Simulation summary

When Sn(PO4)(OH) (space group P-1) is calculated with DFT-r2SCAN, the ΔE_f is -1.97 eV atom⁻¹.

We ran r2SCAN shifted to the HSE06 gap on ScSnF5 (space group C2/c) and found that its photon energy hν at the 1 per micron onset of direct absorption is 4.84 eV, its calculated excess of the optical onset over the energy gap is 0.03 eV, its photon energy hν at the 10 per micron onset of direct absorption is 5.00 eV, its direct absorption coefficient at 589 nm is 0.00 per μm and its theoretical maximum power conversion efficiency of a 0.5 μm thick solar cell from direct absorption is 0.0 %.

When Zr6In2Al (space group P-62m) is calculated with DFT-r2SCAN, the interband contribution to ε_2 at 0.5 eV is 35, the interband contribution to ε_2 at 0.75 eV is 34, the interband contribution to ε_2 at 1 eV is 30, the interband contribution to ε_2 at 1.25 eV is 19, the interband contribution to ε_2 at 1.5 eV is 24 and the interband contribution to ε_2 at 2 eV is 16.

When InRuF6 (space group C2/m) is calculated with DFT-HSE06, the magnitude of the largest Ru magnetic moment within atomic spheres is 0.66 Bohr magnetons.

When Nb5VRu6 (space group Immm) is calculated with DFT-r2SCAN, the ΔE_f is -0.31 eV atom⁻¹.

When ZrGa (space group Cmcm) is calculated with DFT-r2SCAN, the intensity reflection coefficient at 450 nm is 43 %, the intensity reflection coefficient at 550 nm is 40 %, the intensity reflection coefficient at 633 nm is 47 % and the intensity reflection coefficient at 650 nm is 47 %.

When SrFeGa3 (space group Pm-3m) is calculated with DFT-r2SCAN, the 3d orbital population per Fe atom (occupied states) is 6.9, the iron 3d band centre (filled states only, Fermi level at zero) is -2.94 eV, the 4s orbital population per Ga atom (occupied states) is 1.3, the gallium 4s band centre (filled states only, Fermi level at zero) is -6.54 eV, the 4p orbital population per Ga atom (occupied states) is 2.3 and the gallium 4p band centre (filled states only, Fermi level at zero) is -2.99 eV.

When Ba(O2)3 (space group C2/c) is calculated with r2SCAN shifted to the HSE06 gap, the n (E ∥ b, λ = 589 nm) is 0.94, the principal refractive index at 589 nm (36° from a) is 1.11 and the RI at 589 nm (33° from the c axis) is 1.50.

When Sc2Zn2In (space group Cmmm) is calculated with DFT-r2SCAN, the orbital-resolved DOS at E_F for Sc 3d (eV⁻¹ per Sc atom) is 1.35, the orbital-resolved DOS at E_F for Zn 3d (eV⁻¹ per Zn atom) is 0.019, the orbital-resolved DOS at E_F for In 5s (eV⁻¹ per In atom) is 0.022 and the orbital-resolved DOS at E_F for In 5p (eV⁻¹ per In atom) is 0.32.

When Mg5ZrAu4 (space group P4/mmm) is calculated with DFT-r2SCAN, the N(E_F) with SOC is 0.40 per eV per atom.

We ran r2SCAN+rVV10 on chromium diselenide (space group P63/mmc) and found that its distance between the nearest chromium and selenium atoms is 2.47 Å.

We ran DFT-r2SCAN on CaBiTaO6 (space group P-31c) and found that its magnitude of the Bi quadrupole coupling constant is 103 MHz, its highest Bi NQR frequency is 17.2 MHz, its principal component of the electric field gradient at the tantalum site is 9.78 ×10²¹ V/m², its (V_xx − V_yy)/V_zz at the Ta site is 0.00, its magnitude of the Ta quadrupole coupling constant is 750 MHz and its highest Ta NQR frequency is 161 MHz.

We ran DFT-HSE06 on UTiI6 (space group C2/m) and found that its magnitude of the largest U magnetic moment within atomic spheres is 2.19 Bohr magnetons and its magnitude of the largest Ti magnetic moment within atomic spheres is 1.50 Bohr magnetons.

We ran DFT-r2SCAN on the 99Ru Mössbauer spectrum of Ti3MnRu2 (space group P4/mmm) and found that its δ(Ru) relative to metallic Ru is 0.05 mm/s, its quadrupole coupling eQV_zz at the Ru site is 0.05 mm/s, its principal component of the electric field gradient at the ruthenium site is 0.71 ×10²¹ V/m² and its (V_xx − V_yy)/V_zz at the Ru site is 0.00.

We ran DFT-r2SCAN on MnRhCuGa (space group F-43m) and found that its average Bader volume per Mn atom is 10.7 Å³, its average Bader volume per Rh atom is 17.9 Å³, its average Bader volume per Cu atom is 12.5 Å³ and its average Bader volume per Ga atom is 12.6 Å³.

We ran r2SCAN+rVV10 on RbBa2PuBr8 (space group Pmmm) and found that its electron effective mass for density of states calculations is 8.5 m_e, its effective DOS N_c (T = 300 K) is 6.3e+20 cm^-3, its energy difference from the first conduction band to the next with the same spin is 0.00 eV, its separation between the spin-up and spin-down conduction band minima is 1.71 eV, its hole effective mass m_p* is 9.4 m_e and its valence band DOS mass is 6.4 m_e.